DFT results

* orthorhombic SiGe (space group Pmma), -1% biaxial strain parallel to (100): PBEsol energy relative to the unstrained cell 2.647 meV/atom